Computed values

Compound; Space group; Case; Theory; Result
Pb₂SnSSe₂; P3̄m1; (101̄0) plane strained biaxially by -1%; vdW-DF2; "E_strained − E_unstrained 1.587 meV atom⁻¹; ⟨σ_∥⟩ (tension positive) -0.827 GPa"
YScAl2N4; C2/m; +4.5% biaxial strain in the (001) plane; PET-OMat-S+D3(BJ) (machine-learned potential); "E_strained − E_unstrained 37.36 meV atom⁻¹; ⟨σ_∥⟩ (tension positive) 11.88 GPa"
MoW₃O₁₂; Pm; (001) plane strained biaxially by -0.8%; PET-MAD-S 1.6 (machine-learned potential); "E_strained − E_unstrained 1.469 meV atom⁻¹; ⟨σ_∥⟩ (tension positive) -2.052 GPa"
B3 AlSb; -; (111) plane strained biaxially by -2%; DFT (r2SCAN); "E_strained − E_unstrained 9.509 meV atom⁻¹; ⟨σ_∥⟩ (tension positive) -2.654 GPa"
Cu₄TiTe₄; I4̄2m; -0.75% [110] uniaxial strain; DFT (r2SCAN); "E_strained − E_unstrained 0.332 meV atom⁻¹; stress along the uniaxial loading direction (positive for tension) -0.600 GPa"
SnGe₃; R3̄m; +3% uniaxial deformation along [112̄0], cell otherwise fixed; GFN1-xTB (tight binding); "E_strained − E_unstrained 6.899 meV atom⁻¹; stress along the uniaxial loading direction (positive for tension) 2.655 GPa"
GaAlPAs; R3m; -3% uniaxial deformation along [0001], cell otherwise fixed; GFN1-xTB (tight binding); "E_strained − E_unstrained 8.161 meV atom⁻¹; stress along the uniaxial loading direction (positive for tension) -4.029 GPa"
Cd₅HgSe₄Te₂; P3m1; +4.5% [112̄0] uniaxial strain; Stillinger-Weber (force field); "E_strained − E_unstrained 11.53 meV atom⁻¹; stress along the uniaxial loading direction (positive for tension) 2.749 GPa"
Al₂BP₃; I4̄m2; sheared by +2.25% between the [001] and [110] axes; PBEsol+D3(BJ); "E_strained − E_unstrained 1.765 meV atom⁻¹; tangential stress 1.494 GPa"
Ca3GaO; Pm-3m; -1.6% biaxial strain in the (001) plane; MACE-MPA-0 (machine-learned potential); "E_strained − E_unstrained 2.722 meV atom⁻¹; ⟨σ_∥⟩ (tension positive) -1.269 GPa"
Zn2SeTe; R3m; +2% biaxial strain in the (0001) plane; DFT (PBEsol); "E_strained − E_unstrained 5.777 meV atom⁻¹; ⟨σ_∥⟩ (tension positive) 2.128 GPa"
InGa₂Te₂Se; Cm; +3% biaxial strain parallel to (001), zero out-of-plane strain; r²SCAN+rVV10; "E_strained − E_unstrained 9.661 meV atom⁻¹; ⟨σ_∥⟩ (tension positive) 1.536 GPa"
ScAlN₂; I4₁/amd; (110) plane strained biaxially by -4.5%; DFT (r2SCAN); "E_strained − E_unstrained 79.73 meV atom⁻¹; ⟨σ_∥⟩ (tension positive) -29.97 GPa"
zircon-type LuVO4; I41/amd; -1% uniaxial strain along [110]; DFT (r2SCAN); "E_strained − E_unstrained 0.323 meV atom⁻¹; stress along the uniaxial loading direction (positive for tension) -0.805 GPa"
AlB4N5; Imm2; +2% biaxial strain in the (001) plane; DFT (r2SCAN); "E_strained − E_unstrained 10.79 meV atom⁻¹; ⟨σ_∥⟩ (tension positive) 12.96 GPa"
CrSi2; Fddd; +2% biaxial strain in the (001) plane; r²SCAN+rVV10; "E_strained − E_unstrained 9.742 meV atom⁻¹; ⟨σ_∥⟩ (tension positive) 6.474 GPa"
KHS; P2₁/m; +2.4% biaxial strain parallel to (001), zero out-of-plane strain; DFT (r2SCAN); "E_strained − E_unstrained 3.264 meV atom⁻¹; ⟨σ_∥⟩ (tension positive) 0.876 GPa"
HfZrNi₄B₄; Cmmm; sheared by +2.4% between the [001] and [010] axes; PET-MAD-S 1.6 (machine-learned potential); "E_strained − E_unstrained 2.770 meV atom⁻¹; tangential stress 3.706 GPa"
TaPt₈; I4/mmm; +1.6% [100] uniaxial strain; GFN1-xTB (tight binding); "E_strained − E_unstrained 0.810 meV atom⁻¹; stress along the uniaxial loading direction (positive for tension) 1.177 GPa"
Mg2C3; Pnnm; -3.6% biaxial strain in the (001) plane, other dimensions held; vdW-DF; "E_strained − E_unstrained 26.83 meV atom⁻¹; ⟨σ_∥⟩ (tension positive) -9.548 GPa"
GeBiTe2Se; C2; -1% biaxial strain in the (001) plane; rVV10; "E_strained − E_unstrained 1.344 meV atom⁻¹; ⟨σ_∥⟩ (tension positive) -0.656 GPa"
Mg₂Zn₃STe₄; R3m; (112̄0) plane strained biaxially by +0.5%; MACE-MPA-0+D3(BJ) (machine-learned potential); "E_strained − E_unstrained 0.368 meV atom⁻¹; ⟨σ_∥⟩ (tension positive) 0.417 GPa"
MgC₂; P4₂/mnm; +1.6% biaxial strain parallel to (110), zero out-of-plane strain; DFT (r2SCAN); "E_strained − E_unstrained 4.030 meV atom⁻¹; ⟨σ_∥⟩ (tension positive) 3.036 GPa"
EuOH; R3̄m; (0001) plane strained biaxially by -3%; PET-OMat-S (machine-learned potential); "E_strained − E_unstrained 16.42 meV atom⁻¹; ⟨σ_∥⟩ (tension positive) -6.628 GPa"
Sr₂CN₂F₂; P3̄m1; +0.5% [11̄00] uniaxial strain; SevenNet-l3i5 (machine-learned potential); "E_strained − E_unstrained 0.088 meV atom⁻¹; stress along the uniaxial loading direction (positive for tension) 0.326 GPa"
zincblende ZnO; -; -2.4% [110] uniaxial strain; DFT (LDA); "E_strained − E_unstrained 2.403 meV atom⁻¹; stress along the uniaxial loading direction (positive for tension) -2.775 GPa"
SrCaGe₂Se₄; P2/m; +2.4% biaxial strain parallel to (001), zero out-of-plane strain; DFT (r2SCAN); "E_strained − E_unstrained 10.61 meV atom⁻¹; ⟨σ_∥⟩ (tension positive) 2.617 GPa"
ScAg3As2O8; C2/m; +3% uniaxial strain along [010]; DFT (PBEsol); "E_strained − E_unstrained 4.087 meV atom⁻¹; stress along the uniaxial loading direction (positive for tension) 3.321 GPa"
RbK2H2F; I4/mmm; -0.75% biaxial strain in the (001) plane; optB88-vdW; "E_strained − E_unstrained 0.584 meV atom⁻¹; ⟨σ_∥⟩ (tension positive) -0.412 GPa"
MgCdPbZnSe4; I-4; +2% uniaxial strain along [110], other dimensions held; PET-OMAD-S (machine-learned potential); "E_strained − E_unstrained 1.941 meV atom⁻¹; stress along the uniaxial loading direction (positive for tension) 1.078 GPa"
LaYRu₂Co₂B₄; C222; +0.75% [100] uniaxial strain; CHGNet 0.3.0 (machine-learned potential); "E_strained − E_unstrained 0.275 meV atom⁻¹; stress along the uniaxial loading direction (positive for tension) 0.852 GPa"
Si3C; C2/m; +1.5% biaxial strain in the (001) plane; Tersoff (force field); "E_strained − E_unstrained 4.633 meV atom⁻¹; ⟨σ_∥⟩ (tension positive) 3.377 GPa"